Simulation summary

diffusion of the O vacancy along the (101) twin boundary in monoclinic HfO2 (charge 0) was studied in DFT-PBEsol (remark: the same calculation in r2SCAN missed its lab check; not relaxed in its magnetic state), where its segregation energy from the same defect in bulk HfO2 (negative if bound) equals -0.75 eV.